- Sr$_{3}$ZnPtO$_{6}$ (space group R-3c, rhombohedral), vacancy on the Pt sublattice ($\mathrm{V_{Pt}}$): r2SCAN with HSE06 band edges (remark: further charges may be stable) number of unpaired electrons in the +2 charge state 0.00, number of unpaired electrons in the 0 charge state 0.00, number of unpaired electrons in the -3 charge state 1, number of unpaired electrons in the -4 charge state 0.00
- 2H-WS2 (space group P63/mmc), Re on W's site next to a vacancy of S: HSE net spin moment at charge +1 0 μ_B, net spin moment at charge 0 1 μ_B, net spin moment at charge -1 0 μ_B
- AlSbP (P content 36.4%) (space group F-43m, cubic), chemically disordered alloy: r2SCAN+rVV10 formation energy from the elements -0.37 eV per atom
- yttrium aluminum monoclinic (space group P2$_{1}$/c, monoclinic), substitutional Co on the Y site ($\mathrm{Co_{Y}}$), Wyckoff position 4e (0.28, 0.09, 0.81), at the chemical potential limit most favorable to the defect: r2SCAN with HSE06 band edges formation energy (charge +3, Fermi level at VBM) 0.12 eV, formation energy (charge +2, Fermi level at VBM) -0.35 eV, formation energy (charge +1, Fermi level at VBM) 0.47 eV, formation energy (charge 0, Fermi level at VBM) 1.86 eV, formation energy (charge -1, Fermi level at VBM) 4.67 eV, formation energy (charge -2, Fermi level at VBM) 10.00 eV
- monoclinic zirconium dioxide, Mg–Ca complex ($\mathrm{Mg_{Zr}}$–$\mathrm{Ca_{Zr}}$): HSE (remark: the host may rearrange around Ca_Zr–Mg_Zr(0); the host may rearrange around Ca_Zr–Mg_Zr(-1)) transition level ε(0/1−) measured from the VBM 1.28 eV, transition level ε(0/1−) measured down from the CBM 3.93 eV
- scandium tellurate (space group P4$_{2}$/mnm, tetragonal), Te self-interstitial ($\mathrm{Te_{i}}$): HSE transition level ε(6+/4+) measured from the VBM 0.60 eV, transition level ε(6+/4+) measured down from the CBM 3.75 eV, transition level ε(4+/2+) measured from the VBM 1.98 eV, transition level ε(4+/2+) measured down from the CBM 2.37 eV
- Sr$_{2}$Cu$_{3}$O$_{5}$ (space group Immm, orthorhombic): r²SCAN magnetic moment 0.00 μ_B/atom
- Mg3Al2Si3O12 (space group Ia-3d), P on Si's site: r2SCAN with HSE06 band edges emission FWHM at 300 K for hole capture in charge state 0 1.20 eV
- Ca4MgSi2N6 (space group Fddd), Ca vacancy, site 16g at 0.12 0.12 0.47, in the growth that favours it most: r2SCAN with HSE06 band edges (remark: further charges may be stable) formation energy (charge -1, Fermi level at VBM) 4.89 eV, formation energy (charge -2, Fermi level at VBM) 5.50 eV
- NiAs-type titanium monoselenide, (0001) face, a half layer of Se termination above Ti: r²SCAN Ti magnetic moment (topmost sites, within atomic spheres) 0.82 μ_B
- diamond cubic silicon, O–Pt complex ($\mathrm{O_{i}}$–$\mathrm{Pt_{Si}}$): r²SCAN pairing energy (> 0 is attractive) for ($\mathrm{Pt_{Si}}$–$\mathrm{O_{i}}$)$^{•}$ from $\mathrm{Pt_{Si}}^{•}$ + $\mathrm{O_{i}}^{×}$ 0.31 eV, pairing energy (> 0 is attractive) for ($\mathrm{Pt_{Si}}$–$\mathrm{O_{i}}$)$^{×}$ from $\mathrm{Pt_{Si}}^{×}$ + $\mathrm{O_{i}}^{×}$ 0.58 eV, pairing energy (> 0 is attractive) for ($\mathrm{Pt_{Si}}$–$\mathrm{O_{i}}$)′ from $\mathrm{Pt_{Si}}$′ + $\mathrm{O_{i}}^{×}$ 0.50 eV
- zircon-type ZrSiO$_{4}$, $\mathrm{Ge_{i}}$ migration, q=+4: HSE (remark: r2SCAN's barrier changed by +0.51 eV from the smaller supercell to the larger, so it may not be converged in the cell's size) [0 0 1] migration barrier 1.29 eV
- Sc$_{4}$SeS$_{3}$ (space group Cmmm, orthorhombic), (110) face, a half layer of SeS termination above 2 Sc: r²SCAN shift of the outer S atoms toward the vacuum, relative to the slab midplane -0.11 Å, shift of the outer Se atoms toward the vacuum, relative to the slab midplane 0.05 Å
- Sr3Ti2O5F4 (space group I4/mmm), (001) surface, ending in half a plane of F over Sr, from the bulk band edges: r²SCAN IP 7.18 eV
- SrCa$_{3}$IrO$_{6}$ (space group C2, monoclinic), (110) face, O termination above 2 Ca, O and Ca, from the bulk band edges: HSE IP 3.59 eV
- InSbSe3 (space group Pnma), (103) surface, ending in Se over Sb, Se, 2 Se, Se, InSe and Sb, from the bulk band edges: r2SCAN+rVV10 conduction band minimum below the vacuum level 4.21 eV
- Cu2ZnSiTe2S2 (space group C2), Te vacancy, in the growth that favours it most: r2SCAN with HSE06 band edges formation energy (charge +2, Fermi level at VBM) 1.63 eV, formation energy (charge +1, Fermi level at VBM) 2.18 eV, formation energy (charge 0, Fermi level at VBM) 2.17 eV
- ZnIn$_{2}$SnP$_{4}$ (space group I-42m, tetragonal), Sn-on-In antisite defect ($\mathrm{Sn_{In}}$), at the defect's most favorable μ limit: r2SCAN with HSE06 band edges formation energy (charge +1, Fermi level at VBM) -0.76 eV, formation energy (charge 0, Fermi level at VBM) 0.69 eV
- NaEu(C$_{2}$O$_{4}$)(SO$_{3}$)·3H$_{2}$O (space group P-1, triclinic), (110) face, O (out of OH$_{2}$) termination above H, OS, O, 2 H (out of OH$_{2}$) and H: r2SCAN+rVV10 surface energy per unit area 0.35 J/m^2
- Sc5TiZn6 (space group Cmmm), (010) surface, ending in Sc2Zn2 over ScTiZn2: r²SCAN work function 3.77 eV
- monoclinic bismuth titanate, Bi self-interstitial ($\mathrm{Bi_{i}}$): r2SCAN with HSE06 band edges (remark: From another starting structure this defect rearranged the whole cell, so a lower form exists, its energies are upper limits, and its levels may be wrong) transition level ε(1+/1−) measured from the VBM 3.31 eV, transition level ε(1+/1−) measured down from the CBM 0.52 eV
- Ga$_{5}$P$_{3}$Se$_{3}$ (space group Pmm2, orthorhombic), substitutional Si on the Ga site ($\mathrm{Si_{Ga}}$), 1a site at (0, 0, 0): HSE transition level ε(1+/0) measured from the VBM 1.57 eV, transition level ε(1+/0) measured down from the CBM 0.03 eV
- Ca$_{0.754}$Mg$_{0.246}$O (space group Fm-3m, cubic), chemically disordered alloy: r²SCAN avg. NN spacing (Ca–O) 2.36 Å, avg. NN spacing (Mg–O) 2.26 Å
- Hg$_{2}$GeSiAs$_{4}$ (space group I-4, tetragonal), (001) face, a half layer of HgGe termination above 2 As: r2SCAN+rVV10 γ$_{avg}$ 0.78 J/m^2, average of the principal surface stresses (mean of both faces, tension positive) 0.8 N/m
- V3S (space group I-42m), (101) surface, ending in half a plane of S over V: r²SCAN work function 3.76 eV
- CoAl$_{6}$ (space group Cmcm, orthorhombic), (001) face, 2 Al termination above Al and, on the other side, Al termination above CoAl$_{2}$: r²SCAN γ$_{avg}$ 1.13 J/m^2, average of the principal surface stresses (mean of both faces, tension positive) 3.1 N/m
- wurtzite aluminum arsenide (space group P6$_{3}$mc, hexagonal), substitutional Si on the Al site ($\mathrm{Si_{Al}}$): r2SCAN with HSE06 band edges emission FWHM at 300 K for hole capture in charge state 0 0.22 eV
- CaPt$_{2}$Si$_{2}$ (space group P4/nmm, tetragonal), (001) face, Ca termination above Pt: r²SCAN work function 2.16 eV
- zinc thiogallate (space group P-42m, tetragonal), substitutional Co on the Zn site ($\mathrm{Co_{Zn}}$), at the defect's most favorable μ limit: r2SCAN with HSE06 band edges (remark: further charges may be stable) formation energy (charge +2, Fermi level at VBM) 0.19 eV, formation energy (charge +1, Fermi level at VBM) -0.61 eV, formation energy (charge 0, Fermi level at VBM) -0.01 eV, formation energy (charge -1, Fermi level at VBM) 2.62 eV, formation energy (charge -2, Fermi level at VBM) 6.72 eV
- Mg2CdS3 (space group Fdd2), interstitial H: HSE transition level ε(1+/1−) measured from the VBM 2.45 eV, transition level ε(1+/1−) measured down from the CBM 1.13 eV
- CaLaAl3O7 (space group P21), (10-1) surface, ending in O over CaAlO, from the bulk band edges: HSE IP 7.66 eV
- calcium thiogallate (space group Fddd, orthorhombic), vacancy on the Ca sublattice ($\mathrm{V_{Ca}}$), Wyckoff 8b, (x, y, z) = (0.12, 0.12, 0.62): r2SCAN with HSE06 band edges (remark: further charges may be stable) zero-phonon line (ZPL) for electron capture at q = +2 2.80 eV, d$_{FC}$ (electron capture, initial charge state +2) 1.21 eV, mean phonon energy ħω for electron capture at q = +2 24 meV, lower bound on the Huang–Rhys factor S for electron capture in charge state +2 50.4, configuration-coordinate crossing-point barrier for electron capture by the +2 charge state 0.52 eV, luminescence peak if a centre of charge +2 captures an electron radiatively 1.59 eV